Calculated properties

When a Zn atom (with a share of the trapped electrons; neighbours O at 1.93, 1.98 and 2.08 Å; nearest metal Zn at 2.43 Å; 1.8 Å from the defect) at an O vacancy (charge 0; the missing O was bonded to 1 Ga and 3 Zn; nearest metals Zn at 1.4 Å, Zn at 1.8 Å, Zn at 1.8 Å, Ga at 3.2 Å and Zn at 3.2 Å) in amorphous gallium zinc oxide with an atomic Ga:Zn ratio of 1:2 is calculated with DFT (r2SCAN) (remark: a learned potential made the glass; includes a lasting rearrangement of the glass), the gain of s electrons in the atom's sphere (relative to the same atom without the defect) is 0.08.
We ran PBEsol on r2SCAN geometries on Cd migration by the interstitial mechanism in Ni2Si [Pnma] (axes b < a < c) (remark: not checked against measurements; the whole cell distorts, so it may depend on the cell's size) and found that its migration barrier (along [010]) is 1.43 eV, its migration barrier (in all three dimensions) is 1.56 eV and its solution energy at the highest saddle (against bulk Cd) is 6.77 eV.
When Ag_5 cluster on clean Si-Co-Si-trilayer-terminated CoSi2(111) (unreacted with the surface) is calculated with RPBE (remark: the same calculation in r2SCAN+rVV10 missed its lab check), the energy of the heaped or upright form less the flat-lying form is 0.01 eV.
We ran DFT (r2SCAN) on a regular Si-O bond near the SiO2/Si(001) interface (0.7 Å into the amorphous SiO2 from interface 1, total charge 0, reaction: among the atoms of Si-O + HF, a step that breaks F-H and forms Si-F and O-H) (remark: one path at one site in one model; a more direct path may be much lower; the reactants have a lower arrangement; not checked against measurements) and found that its forward barrier is 0.94 eV.
When the point defect Fe_i in YAG (yttrium aluminum garnet) is calculated with DD-RSH-CAM (remark: a lower state may be missing; a further charge may be stable; this method missed its lab check), the lowest stable charge is -1 e.
We ran r2SCAN with a full core hole on an O atom (neighbours Ga at 1.93 Å (which has 5 O), Ga at 1.95 Å (4 O), Zn at 2.01 Å (4 O), Zn at 2.22 Å (4 O); 2.64 Å from the defect) at an O vacancy (charge 0; the missing O was bonded to 1 Ga and 3 Zn; nearest metals Zn at 1.4 Å, Zn at 1.8 Å, Zn at 2.1 Å, Ga at 2.2 Å and Ga at 3.5 Å) in amorphous gallium zinc oxide with an atomic Ga:Zn ratio of 1:1 (1 eV smearing, energy calibration from the experimental ZnO peak position) (remark: such values missed their lab check; a learned potential made the glass) and found that its onset of the O K-edge absorption (where the cross-section reaches 0.25 Mb) is 532.15 eV, its centroid of the O K-edge absorption (over 528 to 548 eV) is 539.08 eV, its peak energy of the O K-edge absorption (1st of 3 peaks) is 534.0 eV, its peak energy of the O K-edge absorption (2nd of 3 peaks) is 539.8 eV and its peak energy of the O K-edge absorption (3rd of 3 peaks) is 542.7 eV.
When an O atom (bonded to 2 Ga and 1 Zn; 3.04 Å from the defect) at interstitial H (charge -1; as a hydroxyl; nearest metals Ga at 2.4 Å, Zn at 2.4 Å, Zn at 2.8 Å, Zn at 3.0 Å and Zn at 3.1 Å) in amorphous Ga-Zn oxide (Ga:Zn = 1:5) is calculated with DFT (r2SCAN) (remark: such values missed their lab check; a learned potential made the glass; metals trap two of the electrons, and in HSE06 such forms are almost never as stable as charge +1; includes a lasting rearrangement of the glass), the quadrupole coupling C_Q of ¹⁷O is 4.42 MHz and the field-gradient asymmetry η is 0.75.
When the Al_Zr-F_i complex in monoclinic zirconium oxide [P2_1/c] (charge -1, spin 1/2, about C1 symmetry, nucleus: O with 3 Zr at 2.06 to 2.15 Å, 2.49 Å from the atom with the most spin) is calculated with hybrid DFT (HSE06) (remark: this charge is never the stable one), the isotropic ¹⁷O hyperfine coupling a is -6.52 MHz, the axial ¹⁷O hyperfine coupling b (A∥ = a + 2b) is -5.97 MHz, the quadrupole coupling eQVzz/h of ¹⁷O is -1.06 MHz, the field-gradient asymmetry η is 0.70, the net spin on the atom (in its Voronoi cell) is 0.032 electrons and the net s spin on the atom (in its PAW sphere) is 0.001 electrons.
We ran rev-vdW-DF2//r2SCAN+rVV10 on the ligand transfer F* + Zn(C2H5)2 → C2H5* + ZnF(C2H5), which hands C2H5 to a top Al atom (originally bonded to 4 F and 2 O) on amorphous AlOF (1.39 nm² cell) (remark: not checked against measurements; one site of one small amorphous model; the starting site has a lower form) and found that its adsorption energy before reaction (negative if bound) is -0.51 eV, its reaction energy (from the separated reactants to the adsorbed products, before desorption) is 0.29 eV and its reaction energy (from the separated reactants to the separated products, in the surface's lowest form found) is 1.06 eV.
When an H atom (neighbours Ga at 1.88 Å (which has 5 O), In at 1.92 Å (4 O), In at 2.25 Å (5 O); nearest O at 2.47 and 2.48 Å) at an O vacancy holding one H (charge -1; as H on metal; the missing O was bonded to 3 In and 1 Ga; nearest metals In at 1.9 Å, In at 2.0 Å, Ga at 2.1 Å, In at 2.7 Å and Ga at 3.7 Å) in amorphous indium gallium oxide with an atomic In:Ga ratio of 3:1 is calculated with HSE06 on r2SCAN geometries (remark: such values missed their lab check, which had only other elements; a learned potential made the glass; it may ionize in a larger cell; metals trap two of the electrons, and in HSE06 such forms are almost never as stable as charge +1), the quadrupole coupling C_Q of ²H is 0.051 MHz and the field-gradient asymmetry η is 0.37.
We ran HSE06 ΔSCF on r2SCAN geometries on a metal with a share of the trapped electrons at interstitial H (charge -1; with two electrons trapped on metals) in amorphous indium gallium oxide with an atomic In:Ga ratio of 1:1 (remark: not checked against measurements; a learned potential made the glass; some sites may ionize in a larger cell; some sites aren't minima in HSE06; most sites include a lasting rearrangement of the glass; most sites are probably less stable than at charge +1) and found that its scatter (1σ) of the core-level In 3d binding-energy shift (over 47 sites where that is In) is 0.28 eV.
When 4H-SiC(000-1):H (1 ML H on the top C layer) after substitution of 1.0 H nm⁻² by I (A = 0.98 nm² per surface cell) is calculated with HSE06//r2SCAN+rVV10 (remark: on the hexagonally stacked one of this polytype's two terraces; r2SCAN+rVV10 missed its lab check on level shifts), the shift of the vacuum level from the unmodified surface (against the potential deep in the slab) is 0.47 eV.
When an ordered monolayer of the sulfonic acid C10H5F17O3S (R-SO3H → RSO3* + H*, R = 1H,1H,2H,2H-perfluorodecyl, H* on a surface anion) on bare GeO2(110) in the rutile structure is calculated with optB88-vdW on rev-vdW-DF2 geometries (remark: not checked against measurements; sensitive to the slab's thickness; a small difference, which magnifies errors), the reaction energy per added molecule (on going from 2.24 to 2.80 per nm², negative if favourable) is -3.6 eV and the reaction energy per added molecule (on going from 2.80 to 3.74 per nm², negative if favourable) is -2.0 eV.
We ran DD-RSH-CAM on the point defect Gd_Ga in monoclinic ordered Ga0.125Al0.875N [Cm] (atomically ordered alloy) (remark: 4f levels left out) and found that its transition level above valence band (+1/0) is 0.86 eV and its transition level below conduction band (+1/0) is 5.12 eV.
When interstitial Ta in rhombohedral Bi2Te3 [R-3m] is calculated with hybrid DFT (HSE06) (remark: a lower state may be missing; spin-orbit coupling matters here, and is left out; less sure for a partly filled d or f shell; a charge may not be stable; this method missed its lab check), the transition level above valence band (+4/+3) is 0.30 eV, the transition level below conduction band (+4/+3) is 0.56 eV, the transition level above valence band (+3/+2) is 0.64 eV, the transition level below conduction band (+3/+2) is 0.22 eV, the transition level above valence band (+2/+1) is 0.82 eV and the transition level below conduction band (+2/+1) is 0.05 eV.
When O at the Σ5 (310)[001] symmetric tilt grain boundary in bcc W (one solute atom per 0.79 nm²) is calculated with DFT (r2SCAN) (remark: only its sign was checked against measurements), the Rice-Wang change in the work of separation per solute atom (negative if embrittling) (solute left where the cleavage finds it) is -2.74 eV and the change in the work of separation per area (solute left where the cleavage finds it) is -0.55 J/m².
We ran DFT (PBEsol) on the band of the O-H stretch of OH bonded to Ga (one mode per cell) at the reacting site after the step O-H* + SiMe3(NMe2) → O-SiMe3* + HNMe2 on amorphous InGaZnO4 surface model (OH coverage = 6.9 nm⁻²) (A_cell = 1.2 nm²) (remark: such values missed their lab check in r2SCAN+rVV10; one small patch, and a learned potential made the glass; the product may have lower forms) and found that its harmonic wavenumber is 3706 cm-1.
We ran DFT (r2SCAN) on the Pt_Si-O_i complex in elemental silicon (overall spin moment 1 μB when the defect charge is +1, 0 μB when it is 0) (remark: one charge would lose its carrier to a band; such values missed their lab check) and found that its relaxation energy (charge +1, from the geometry of charge 0) is 0.07 eV, its Huang Rhys factor (charge +1, from the geometry of charge 0) is 4.3, its effective phonon energy (charge +1, along the +1/0 configuration coordinate) is 17 meV, its relaxation energy (charge 0, from the geometry of charge +1) is 0.10 eV, its Huang Rhys factor (charge 0, from the geometry of charge +1) is 5.0 and its effective phonon energy (charge 0, along the +1/0 configuration coordinate) is 19 meV.
We ran ωB97M-V//r2SCAN+rVV10 on the etch step *Ga + *SbH2 + HF(g) → *Ga-F + SbH3(g) (HF turning SbH2 into SbH3; once the site has reacted with 2 HF) on bare GaSb(110) (1.58 nm² cell) (remark: not checked against measurements; a higher saddle may lie on the way; the reference surface relaxed to a lower form) and found that its activation barrier (from the adsorbed state) is 0.95 eV, its transition-state energy (relative to the separated reactants) is 0.48 eV and its reverse barrier (from the adsorbed products) is 0.23 eV.
We ran BEEF-vdW on rescaled rev-vdW-DF2 geometries on inward migration of hydrogen at the Ni/Si-terminated (010) surface of NiSi (b < a < c setting, least strongly bound atom of a 10.4 nm⁻² H adlayer (6/cell), the rest staying adsorbed, lowest-energy site ≤ 2.15 Å deep → lowest-energy site 2.15–4.3 Å deep) (remark: not checked against measurements; not the effective barrier, as the route passes a lower minimum that would trap the atom) and found that its energy of the saddle point relative to the starting site (without zero-point energy) is 0.29 eV.
We ran TASK on O interstitial near the amorphous HfO2/amorphous SiO2 interface (on the a-HfO2 side, 5.3 Å from interface 1, bonds: 2 O at charge +2, 3 Hf at charge -2) (remark: one site in one model; the defect moves or rebonds away from this site; not converged with the cell's size; the same calculation in HSE06 missed its lab check) and found that its transition level above valence band of amorphous HfO2 (0/-2) is 1.05 eV.
We ran ωB97X-D3(BJ) on the transition state for the gas-phase silylation reaction SiH2I2 + SiHCl3 → SiHI2SiCl3 + H2 (singlet-state reaction) and found that its Si-H distance (shorter breaking bond) is 1.68 Å, its Si-H Mayer bond order (shorter breaking bond) is 0.43, its Si-H distance (longer breaking bond) is 1.96 Å, its Si-H Mayer bond order (longer breaking bond) is 0.18, its Si-Si distance (forming bond) is 2.56 Å and its Si-Si Mayer bond order (forming bond) is 0.65.
When orthorhombic antipolar ZrO2 (space group No. 61, Pbca) containing calcium on 6.25% of its cation sites and charge-balancing oxygen vacancies on 3.12% of its O sites (lattice-matched to the polar phase's (001) plane under +2% biaxial strain, own minimum-energy orientation, cation disorder from a single Zr30Ca2O62 SQS) is calculated with HSE06 on r2SCAN+rVV10 geometries (remark: not checked against measurements), the calculated band gap (counting any defect levels) is 5.1 eV.
We ran a mean-field microkinetic model on r2SCAN+rVV10//rev-vdW-DF2 (worse than guessing on published processes) on atomic layer deposition (thermal) of nickel on Ni(111) from Ni(tmeda)Cl2 and then N2H4 (doses: 10 Pa for 2 s then 100 Pa for 10 s, with 5 s purges, tmeda: tetramethylethylenediamine) (remark: this model missed its lab check; the model has no sink for the precursor's carbon, so any that stays limits growth; no sign that the precursor is stable; the precursor may be bound too weakly, as this method favours another spin; saturation is unsure, as dense layers rebuild the surface) and found that its highest temperature of the ALD window (scanned from 50 to 400 °C) is 400 °C.
When an ordered monolayer of the thiol C6H6S (R-SH → RS* + ½ H2, R = phenyl) on (0001) face of bare titanium (coverage 4.49 molecules nm⁻², 2 per surface cell) is calculated with r2SCAN+rVV10 on rev-vdW-DF2 geometries (remark: not checked against measurements; r2SCAN+rVV10's magnetism here may be an artefact; a ring has leant over, and binds through its carbons; without spin, though the layer may be magnetic), the reaction energy per molecule (from the uncoated surface and the gas, negative if favourable) is -4.20 eV.
When a Ti atom (in Cl3Ti; bonded to 3 Cl, and to 3 O of the surface) of the adsorbed product of the step O-H* + TiCl4 → O-TiCl3* + HCl on TiN(111) slab capped by a complete O plane in place of the next N plane, with one O–H bond per three capping O atoms (coverage = 1.08/nm2) is calculated with PBEsol ΔSCF on r2SCAN+rVV10 geometries (remark: not checked against measurements; an idealized termination; the product may have lower forms; less sure for a transition metal in a compound), the core-level Ti 2p3/2 binding-energy shift (relative to Ti bonded to 4 Cl in gaseous TiCl4, after adding the adsorbate-free surface's work function) is -5.01 eV.
When one impact of a neutral 25 eV O atom on amorphous SiO2 with 1.4 free OH groups per nm² (normal incidence, impact line 0.34 Å from an O atom 0.6 Å below the top and 1.46 Å from a Si atom 1.2 Å below the top, slab at 0 K, at peak force on the projectile) is calculated with r2SCAN+rVV10 on r2SCAN geometries (remark: not checked against measurements; one trajectory, not a mean; a learned potential made the glass), the potential energy (relative to the slab at rest and the projectile far away) is 10.65 eV.
When inward migration of nitrogen at the stepped (321) surface of molybdenum (N coverage 10.8 nm⁻² (6 per cell), least strongly bound atom, lowest-energy subsurface site at depth ≤ 2.15 Å → lowest-energy site at depth 2.15–4.3 Å, others stay on the surface) is calculated with r2SCAN+rVV10 + harmonic transition-state theory on rescaled rev-vdW-DF2 geometries and vibrations (remark: not checked against measurements; metastable, as a structure with another adatom moved lies lower; a whole plane shifted sideways, so it may depend on the slab's size), the log10 of the rate constant in s⁻¹ (200 °C) is -7.4, the log10 of the rate constant in s⁻¹ (300 °C) is -3.8 and the log10 of the rate constant in s⁻¹ (400 °C) is -1.3.
We ran optB86b-vdW on r2SCAN geometries on the point defect Ti_Nb in hexagonal niobium mononitride [P-6m2] (chemical potentials bounded by the elemental phases or spontaneous vacancy formation, competing compounds not considered) (remark: not checked against measurements) and found that its solution energy (Nb-rich, Ti from bulk Ti) is -0.63 eV and its solution energy (N-rich, Ti from bulk Ti) is -3.30 eV.
We ran G0W0@ωB97X-D3(BJ)//ωB97X-D3(BJ) on gaseous SiBr(NMe2)3 (name: bromotris(dimethylamino)silane) and found that its binding energy of occupied level 7 (counted from the highest, with levels of like energy grouped) is 13.9 eV, its binding energy of occupied level 8 (counted from the highest, with levels of like energy grouped) is 15.2 eV, its binding energy of occupied level 9 (counted from the highest, with levels of like energy grouped) is 15.5 eV, its binding energy of occupied level 10 (counted from the highest, with levels of like energy grouped) is 15.7 eV, its binding energy of occupied level 11 (counted from the highest, with levels of like energy grouped) is 16.4 eV and its binding energy of occupied level 12 (counted from the highest, with levels of like energy grouped) is 17.4 eV.
When iridium interstitial in amorphous HfAl2O5 (total charge +3, E_F halfway between the band edges, sample mean over cells with the metal at each cell's lowest-energy site) is calculated with r2SCAN+rVV10 on r2SCAN geometries (remark: not checked against measurements; a learned potential made the glass; the glass settled further in some cells), the solution energy (against bulk Ir) is 4.78 eV and the solution energy (against a free Ir atom) is -2.79 eV.
We ran ωB97M-V/C-PCM//B3LYP-D4 on In–O bond cleavage in In(OH)2(H2O)-OIn(OH)2(H2O) (In2O3 cluster model) by acetic acid in aqueous solution (3 added explicit waters, c(etchant) = 1 mol/L, via initial addition of the new group to the metal) (remark: this method missed its lab check; the metal has fewer neighbors than in many solids, so may react far more easily than its film; the metal may hold too few waters; ωB97M-V's barriers on metals are below measured ones; forms with a further bridge, which can be much lower, were left out) and found that its Gibbs energy barrier at 25 °C (largest rise from the reactants or any minimum reached first) is 40.0 kJ/mol and its log10 of the Eyring rate per bond in s⁻¹ (25 °C, 1 mol/L of etchant) is 5.8.